Simulation summary

Crystal & Symmetry & System & Functional & Result \\
\hline
FeIr & No. 12 & 193Ir Mössbauer spectrum & r²SCAN & quadrupole splitting ΔEQ of Ir -0.78 mm/s; Ir-site Vzz -5.04 ×10²¹ V/m²; electric field gradient asymmetry η at the iridium nucleus 0.08 \\
Zr3NiIrCuAl3 & No. 174 & 193Ir Mössbauer spectrum & r²SCAN & quadrupole splitting ΔEQ of Ir 7.50 mm/s; Ir-site Vzz 48.7 ×10²¹ V/m²; electric field gradient asymmetry η at the iridium nucleus 0.00 \\
BaAuIn2Al & No. 107 & 197Au Mössbauer spectrum & r²SCAN & quadrupole splitting ΔEQ of Au -1.05 mm/s; Au-site Vzz -9.94 ×10²¹ V/m²; electric field gradient asymmetry η at the gold nucleus 0.00 \\
NiRuIr2 & No. 123 & 193Ir Mössbauer spectrum & r²SCAN & quadrupole splitting ΔEQ of Ir 1.04 mm/s; Ir-site Vzz 6.71 ×10²¹ V/m²; electric field gradient asymmetry η at the iridium nucleus 0.00 \\
GdAuZn2 & No. 63 & 197Au Mössbauer spectrum & r²SCAN & quadrupole splitting ΔEQ of Au 1.51 mm/s; Au-site Vzz 12.7 ×10²¹ V/m²; electric field gradient asymmetry η at the gold nucleus 0.89 \\
NaAg2IrCl8 & No. 10 & 193Ir Mössbauer spectrum & r2SCAN+rVV10 & quadrupole splitting ΔEQ of Ir 1.15 mm/s; Ir-site Vzz 7.47 ×10²¹ V/m²; electric field gradient asymmetry η at the iridium nucleus 0.10 \\
NiIrCu & No. 63 & 193Ir Mössbauer spectrum & r²SCAN & quadrupole splitting ΔEQ of Ir 0.21 mm/s; Ir-site Vzz 1.31 ×10²¹ V/m²; electric field gradient asymmetry η at the iridium nucleus 0.58 \\
RhIr2Pt6 & No. 69 & 193Ir Mössbauer spectrum & r²SCAN & quadrupole splitting ΔEQ of Ir -0.35 mm/s; Ir-site Vzz -2.23 ×10²¹ V/m²; electric field gradient asymmetry η at the iridium nucleus 0.35 \\
SrIr2Sb2 & No. 12 & 193Ir Mössbauer spectrum & r²SCAN & quadrupole splitting ΔEQ of Ir 1.96 mm/s; Ir-site Vzz 12.6 ×10²¹ V/m²; electric field gradient asymmetry η at the iridium nucleus 0.26 \\
V12AuAl3 & No. 47 & 197Au Mössbauer spectrum & r²SCAN & quadrupole splitting ΔEQ of Au 0.24 mm/s; Au-site Vzz 1.95 ×10²¹ V/m²; electric field gradient asymmetry η at the gold nucleus 0.98 \\
CaIrZn3 & P4/nmm & 193Ir Mössbauer spectrum & r²SCAN & quadrupole splitting ΔEQ of Ir -2.01 mm/s; Ir-site Vzz -13.0 ×10²¹ V/m²; electric field gradient asymmetry η at the iridium nucleus 0.00 \\
La3IrGa3Si2 & No. 189 & 193Ir Mössbauer spectrum & r²SCAN & quadrupole splitting ΔEQ of Ir 0.58 mm/s; Ir-site Vzz 3.79 ×10²¹ V/m²; electric field gradient asymmetry η at the iridium nucleus 0.00 \\
Ba2Au2Zn15 & No. 166 & 197Au Mössbauer spectrum & r²SCAN & quadrupole splitting ΔEQ of Au 1.10 mm/s; Au-site Vzz 10.3 ×10²¹ V/m²; electric field gradient asymmetry η at the gold nucleus 0.00 \\
Y3Au2In2 & No. 65 & 197Au Mössbauer spectrum & r²SCAN & quadrupole splitting ΔEQ of Au 4.04 mm/s; Au-site Vzz 37.6 ×10²¹ V/m²; electric field gradient asymmetry η at the gold nucleus 0.26 \\
UAu2In & Fm-3m & 197Au Mössbauer spectrum & r²SCAN & quadrupole splitting ΔEQ of Au 0.03 mm/s \\
Zr3Co8Ir & No. 160 & 193Ir Mössbauer spectrum & r²SCAN & quadrupole splitting ΔEQ of Ir -0.27 mm/s; Ir-site Vzz -1.73 ×10²¹ V/m²; electric field gradient asymmetry η at the iridium nucleus 0.00 \\
Sr8AuP5 & No. 82 & 197Au Mössbauer spectrum & r2SCAN+rVV10 & quadrupole splitting ΔEQ of Au -0.18 mm/s; Au-site Vzz -1.71 ×10²¹ V/m²; electric field gradient asymmetry η at the gold nucleus 0.00 \\
Y6Ir5Au & No. 65 & 197Au Mössbauer spectrum & r²SCAN & quadrupole splitting ΔEQ of Au 0.13 mm/s \\
Cs4Au2HI & No. 63 & 197Au Mössbauer spectrum & r2SCAN+rVV10 & quadrupole splitting ΔEQ of Au 0.37 mm/s; Au-site Vzz 3.44 ×10²¹ V/m²; electric field gradient asymmetry η at the gold nucleus 0.38 \\
V2Ru3Ir & No. 10 & 193Ir Mössbauer spectrum & r²SCAN & quadrupole splitting ΔEQ of Ir -1.74 mm/s; Ir-site Vzz -11.3 ×10²¹ V/m²; electric field gradient asymmetry η at the iridium nucleus 0.12 \\
Ca3IrGa2 & No. 62 & 193Ir Mössbauer spectrum & r²SCAN & quadrupole splitting ΔEQ of Ir 2.21 mm/s; Ir-site Vzz 13.9 ×10²¹ V/m²; electric field gradient asymmetry η at the iridium nucleus 0.41 \\
Mg3IrSn3 & No. 194 & 193Ir Mössbauer spectrum & r²SCAN & quadrupole splitting ΔEQ of Ir -0.85 mm/s; Ir-site Vzz -5.51 ×10²¹ V/m²; electric field gradient asymmetry η at the iridium nucleus 0.00 \\
BaPdIrO6 & No. 149 & 193Ir Mössbauer spectrum & r²SCAN & quadrupole splitting ΔEQ of Ir 1.64 mm/s; Ir-site Vzz 10.6 ×10²¹ V/m²; electric field gradient asymmetry η at the iridium nucleus 0.00 \\
RbCuIrBr6 & C2 & 193Ir Mössbauer spectrum & r2SCAN+rVV10 & quadrupole splitting ΔEQ of Ir -0.59 mm/s; Ir-site Vzz -3.77 ×10²¹ V/m²; electric field gradient asymmetry η at the iridium nucleus 0.22 \\
Ir2AuZn4 & Cmmm & 197Au Mössbauer spectrum & r²SCAN & quadrupole splitting ΔEQ of Au 3.63 mm/s; Au-site Vzz 34.2 ×10²¹ V/m²; electric field gradient asymmetry η at the gold nucleus 0.06 \\
Sr3CoIrO6 & No. 15 & 193Ir Mössbauer spectrum & r²SCAN & quadrupole splitting ΔEQ of Ir 4.28 mm/s; Ir-site Vzz 24.4 ×10²¹ V/m²; electric field gradient asymmetry η at the iridium nucleus 0.93 \\
YAuSn & No. 186 & 197Au Mössbauer spectrum & r²SCAN & quadrupole splitting ΔEQ of Au 0.41 mm/s; Au-site Vzz 3.89 ×10²¹ V/m²; electric field gradient asymmetry η at the gold nucleus 0.00 \\
Cs2CuAuF8 & No. 71 & 197Au Mössbauer spectrum & r²SCAN & quadrupole splitting ΔEQ of Au -1.45 mm/s; Au-site Vzz -13.4 ×10²¹ V/m²; electric field gradient asymmetry η at the gold nucleus 0.30 \\
Fr5AuH4 & Immm & 197Au Mössbauer spectrum & r2SCAN+rVV10 & quadrupole splitting ΔEQ of Au 0.24 mm/s; Au-site Vzz 2.24 ×10²¹ V/m²; electric field gradient asymmetry η at the gold nucleus 0.20 \\
La3CuAu2In3 & No. 189 & 197Au Mössbauer spectrum & r²SCAN & quadrupole splitting ΔEQ of Au 2.81 mm/s; Au-site Vzz 26.5 ×10²¹ V/m²; electric field gradient asymmetry η at the gold nucleus 0.00 \\
TlNi2IrO6 & No. 146 & 193Ir Mössbauer spectrum & r²SCAN & quadrupole splitting ΔEQ of Ir 0.82 mm/s; Ir-site Vzz 5.31 ×10²¹ V/m²; electric field gradient asymmetry η at the iridium nucleus 0.00 \\
IrPt & R-3m & 193Ir Mössbauer spectrum & r²SCAN & quadrupole splitting ΔEQ of Ir 0.51 mm/s; Ir-site Vzz 3.31 ×10²¹ V/m²; electric field gradient asymmetry η at the iridium nucleus 0.00 \\